crystal & space group & functional & mean atomic volume [Å3/atom] \\
\hline
W$_{2}$Se$_{2}$IBr & P-4m2, no. 115 & HSE06+D3 & 21.8 \\